DFT results

Ge (germanium) [Fd3̄m], ordered alloy with Bi substituting for 1 of 16 Ge atoms, neutral Ge15Bi cell of symmetry F-43m; r2SCAN (remark: good to about 1 Å³); ΔV per Bi atom vs. the undoped host 22.5 Å³